Computed values

crystal	symmetry	case	functional	remark	net spin moment of the cell [μB]	largest spin moment on one atom [μB]
Y2Se2HI	Pmm2	As substituting for Se (10-fold site), 1 in 8	GGA-PBEsol	doubtful: the moment doesn't fit the electron count, so bands are partly filled on this k-mesh	0.586	0.102
rhombohedral GeSi9	R3m, No. 160	Ga_Ge, substituted fraction x = 1/4	DFT-LDA	doubtful	0.364	0.051
TaNbO5	Pm	neutral Ta vacancy, 28-atom cell	LAK	-	5	0.933
orthorhombic CdMg3F8	Pmmm, No. 47	H_i^{0}, 36 atoms/cell	HSE03	doubtful	0.500	0.121